First-principles data

TlBiCoCl6 in P312 by HSE06 → sizes of the largest moments within atomic spheres (Co) 2.70 μB
Ba2RhIr3O12 in C2 by HSE06 → sizes of the largest moments within atomic spheres (Ir) 0.72 μB, sizes of the largest moments within atomic spheres (Rh) 0.54 μB, sizes of the largest moments within atomic spheres (O) 0.22 μB